First-principles data

rhombohedral AlInCo4Fe2 (R-3m, no. 166) by r2SCAN (remark: doubtful: the average over energy may be far from the value at the Fermi level itself, and can even change the other way) → electronic density of states near the Fermi level (within about 0.4 eV) 0.375 states/eV per atom, degree of spin polarisation around EF -7.24 %
cubic Cu4PtY (F-43m, no. 216), V_Y⁰ defect, 24-atom cell by LDA → electronic density of states near the Fermi level (within about 0.4 eV) 0.415 states/eV per atom
B2 MgLa (Pm-3m, no. 221) by PBE → electronic density of states near the Fermi level (within about 0.4 eV) 1.053 states/eV per atom, G_VRH 21.08 GPa, VRH Young's modulus 52.43 GPa, elastic stiffness constant C11 46.43 GPa, elastic stiffness constant C12 27.91 GPa, elastic stiffness constant C44 36.21 GPa
hexagonal rubidium graphite (P6/mmm, no. 191), N_C defect (site 2 of 2), 12.5% N by PBE → electronic density of states near the Fermi level (within about 0.4 eV) 0.216 states/eV per atom
tetragonal AgTi2 (I4/mmm, no. 139) by LDA → electronic density of states near the Fermi level (within about 0.4 eV) 0.791 states/eV per atom
trigonal Ga3Pt2 (P-3m1, no. 164), V_Ga⁰ defect (11-fold site), 30-atom cell by r2SCAN → electronic density of states near the Fermi level (within about 0.4 eV) 0.244 states/eV per atom
trigonal Pb2SnCGe2 (P3m1, no. 156) by PBEsol → electronic density of states near the Fermi level (within about 0.4 eV) 0.259 states/eV per atom
CsCl-type CaTl (Pm-3m), neutral H interstitial, 32-atom cell by r2SCAN → electronic density of states near the Fermi level (within about 0.4 eV) 0.440 states/eV per atom